Computed values

a collision-limit estimate on CCSD(T)//PBE0-D3(BJ) predicts that the gas-phase reaction SbCl2(NHtBu) → SbCl2 + NHtBu (remark: not checked against measurements) has a log10 of an upper bound on the high-pressure rate constant in s⁻¹ (200 °C) of -9.8, a log10 of an upper bound on the high-pressure rate constant in s⁻¹ (300 °C) of -4.6 and a log10 of an upper bound on the high-pressure rate constant in s⁻¹ (400 °C) of -1.0.
r2SCAN+rVV10 gives the S-covered Rh(111) surface at θ = 0.25 ML (remark: the slab's magnetism may be an artefact; the added element's arrangement is assumed) a work function of 5.38 eV.
ωB97X-D3(BJ) predicts that the transition state of the gas-phase reaction Hf(MeCp)2(CH3)2 + Si(NH2)4 → Hf(NHSi(NH2)3)(MeCp)(CH3)2 + MeCpH (singlet path; second reactant: a molecular model of an amino group; surface modeled: silicon nitride; MeCpH: 1-methylcyclopentadiene) (remark: another of the model's groups binds in the highest saddle, which may lie too low) has a H-C distance (forming bond) of 1.40 Å and a H-C Mayer bond order (forming bond) of 0.51.
ωB97M-V//r2SCAN+rVV10 gives the etch step (*Ge)2Ge(OH)2 + H2O(g) → (*Ge)Ge(OH)3 + *GeH (H2O breaking the Ge-Ge back bond; once the site has reacted with 1 H2O) on Si0.5Ge0.5(100)-(2×1), with one H on each dimer atom (1.22 nm² cell) (remark: r2SCAN+rVV10 missed its lab check on barriers; one random arrangement of the alloy) an activation barrier (from the adsorbed state) of 1.71 eV, a transition-state energy (relative to the separated reactants) of 1.24 eV and a reverse barrier of 1.12 eV.
LAK on r2SCAN geometries gives a Zn atom (bonded to 4 O; 3.48 Å from the defect) at interstitial H (charge -1; as H on metal; nearest metals Zn at 1.7 Å, Zn at 1.9 Å, Zn at 2.3 Å, Zn at 2.6 Å and Zn at 3.1 Å) in amorphous InZnO_x (In/Zn = 1/5) (remark: such values missed their lab check; a learned potential made the glass; usually not the lowest form at this charge) a quadrupole coupling C_Q of ⁶⁷Zn of 35.1 MHz.
optB88-vdW//rev-vdW-DF2 gives the reaction SiF4* → SiF3* + F* on Ru(0001) (remark: the same calculation in rev-vdW-DF2 missed its lab check; DFT didn't follow the whole path) an activation barrier from the adsorbed reactant of 0.67 eV and an energy of the transition state relative to the gas-phase reactant of 0.37 eV.
HSE06 ΔSCF predicts that a Si atom (bonded to 3 Si at 2.35 to 2.51 Å; 1.9 Å from the defect's centre; 5.8 Å into the Si from the interface) at a Si vacancy (charge 0; 5.1 Å into the Si from the interface) in a stack of Si4O5N2 on Si(001) (remark: atoms' shifts narrowly missed their lab check; one small model of the interface; the frozen core made Si's shifts 12% too large in test molecules) has a core-level Si 2p binding-energy shift (relative to the same atom without the defect) of 0.36 eV.
r2SCAN gives an O atom (bonded to 2 In, 1 Ga and 1 Zn; 3.96 Å from the defect) at interstitial H (charge +1; as a hydroxyl; nearest metals Ga at 2.4 Å, In at 2.5 Å, In at 2.7 Å, In at 2.9 Å and In at 3.0 Å) in am-InGaZnO4 (remark: not checked against measurements; a learned potential made the glass; without the cell's charged background, about 0.2 eV higher per unit of positive charge; with the core hole its sign may differ) an initial-state O 1s binding-energy shift (relative to its element's mean in the defect-free film) of 0.61 eV and an initial-state O 1s binding-energy shift (relative to the same atom without the defect) of 0.18 eV.
RPBE//rev-vdW-DF2 predicts that the CN adlayer on the Si-terminated Mo3Si(110) surface (periodic surface cell of 1.35 square nanometres) (remark: not checked against measurements; the surface itself rearranges) has a mean formation energy per adsorbate (8.9 per nm², against CH4(g), NH3(g) and H2(g)) of 3.25 eV.
transition-state theory on r2SCAN+rVV10 gives the reaction OH* + pyrrole → NC4H4* + H2O on methylated amorphous SiO2 (a model of SiOCH), with 2.8 Si-CH3 and 1.4 OH per nm² (1.45 nm² cell, gas at 10 Pa) (remark: not checked against measurements; one patch of a glass that a learned potential made; the slab may have a lower form) a Arrhenius activation energy of desorption of the gaseous product (250 °C) of 0.27 eV, a log10 of the prefactor of desorption of the gaseous product in s⁻¹ (250 °C) of 14.6 and a log10 of the rate constant of desorption of the gaseous product in s⁻¹ (250 °C) of 12.0.
transition-state theory on r2SCAN+rVV10 predicts that the reaction triazole → C2H3N3* (with its ring open; triazole = 1,2,4-triazole) on clean (111) surface of copper (cell footprint 0.88 nm², gas pressure set to 10 Pa) (remark: this method missed its lab check on sticking probabilities; with estimated vibrations) has a log10 of the prefactor of the reaction from the adsorbed state in s⁻¹ (250 °C) of 13.0 and a log10 of the rate constant of the reaction from the adsorbed state in s⁻¹ (250 °C) of -2.9.
DD-r2SCAN gives a phosphorus-on-oxygen substitution (P_O) in monoclinic hafnium dioxide (P2_1/c, No. 14) (O site with 3 Hf ligands, mean bond length 2.08 Å, net spin moment 0 μB when the charge is +1 and 1 μB when it is 0) (remark: it has rearranged away from the named sites; one charge is never the lowest (negative U)) a transition level above valence band (+1/0) of 4.08 eV and a transition level below conduction band (+1/0) of 2.50 eV.